Computed values

formula; symmetry; functional; atomic volume [Å³ per atom]
AgHfGe2; P4/nmm, tetragonal; PBEsol; 17.3